ordered Cd0.5Zn0.5Se in No. 156, carriers: electrons, per-atom: 0.1 by PBEsol → T_c at 0.1 e/atom electron doping 2.9 K, T_c (anisotropic, 0.1 e⁻/atom doping) 3.0 K, λ at an electron doping of 0.1 e/atom 0.74, ω_log at an electron doping of 0.1 e/atom 7.1 meV
Ba3Pd2S in P63/mmc by r²SCAN → density 5.40 g/cc, energy relative to the most stable decomposition products 105 meV per atom, cohesive energy per atom 3.97 eV atom⁻¹
Tc7C in R-3 by r²SCAN → average volume per atom 13.2 Å3/atom
Na2BiNi2V3O12 in I41/acd by r2SCAN+U (remark: the magnetic order is undecided) → net magnetization 0.00 Bohr magnetons per atom
strontium hafnium oxide in No. 167 by r²SCAN → average volume per atom 13.7 Å3/atom
CdIInSe in No. 160 by r2SCAN+rVV10 → ΔE_f -0.50 eV atom⁻¹
LiNaS3ScSeY in No. 160 by r²SCAN → density 3.36 g/cc, energy relative to the most stable decomposition products 24 meV per atom, cohesive energy per atom 4.80 eV atom⁻¹
Cl6TlV in No. 15 by r2SCAN+rVV10 → ΔE_f -1.29 eV atom⁻¹